Simulation summary

Crystal  Symmetry  System  Theory  Remark  Result
α-aluminium oxide  -  nitrogen–hydrogen defect pair (N<sub>O</sub>–H<sub>i</sub>), energetically preferred configuration in each charge state  HSE06  not checked against measurements  change in defect formation energy at -1.5% volumetric strain under hydrostatic deformation, charge state 0 85 meV; change in defect formation energy at +1.5% volumetric strain under hydrostatic deformation, charge state 0 -84 meV; ΔE<sub>form</sub> (-2% biaxial strain, (001) plane, q = 0) 136 meV; ΔE<sub>form</sub> (+2% biaxial strain, (001) plane, q = 0) -132 meV; strain-induced shift in formation energy for the lowest-energy defect orientation, uniaxial stress along [100], -1% strain, q = 0 17 meV; strain-induced shift in formation energy for the lowest-energy defect orientation, uniaxial stress along [100], +1% strain, q = 0 -35 meV
wurtzite AlN  P63mc  Hf on Al's site, in its lowest form at each charge  HSE06  not checked against measurements  change in defect formation energy at -1.5% volumetric strain under hydrostatic deformation, charge state 0 192 meV; change in defect formation energy at +1.5% volumetric strain under hydrostatic deformation, charge state 0 -187 meV; ΔE<sub>form</sub> (-2% biaxial strain, (001) plane, q = 0) 392 meV; ΔE<sub>form</sub> (+2% biaxial strain, (001) plane, q = 0) -424 meV; strain-induced shift in formation energy for the lowest-energy defect orientation, uniaxial stress along [100], -1% strain, q = 0 62 meV; strain-induced shift in formation energy for the lowest-energy defect orientation, uniaxial stress along [100], +1% strain, q = 0 -80 meV
beta-gallia  -  aluminum on the gallium site (AlGa), energetically preferred configuration in each charge state  HSE06  not checked against measurements  change in defect formation energy at -1.5% volumetric strain under hydrostatic deformation, charge state 0 -60 meV; change in defect formation energy at +1.5% volumetric strain under hydrostatic deformation, charge state 0 58 meV; ΔE<sub>form</sub> (-2% biaxial strain, (001) plane, q = 0) -119 meV; ΔE<sub>form</sub> (+2% biaxial strain, (001) plane, q = 0) 117 meV; ΔE<sub>f</sub> (q = 0) at -1% strain under uniaxial stress along [100] -12 meV; ΔE<sub>f</sub> (q = 0) at +1% strain under uniaxial stress along [100] 12 meV
tantalum metal (Ta)  Im-3m  substitutional gold dopant (AuTa)  GGA-PBEsol  this method missed its lab check  change in defect formation energy at -1.5% volumetric strain under hydrostatic deformation -33 meV; change in defect formation energy at +1.5% volumetric strain under hydrostatic deformation 31 meV; strain-induced change in formation energy, (110) biaxial strain of -2% -40 meV; strain-induced change in formation energy, (110) biaxial strain of +2% 41 meV; ΔE<sub>f</sub> at -1% strain under uniaxial stress along [100] -6 meV; ΔE<sub>f</sub> at +1% strain under uniaxial stress along [100] 5 meV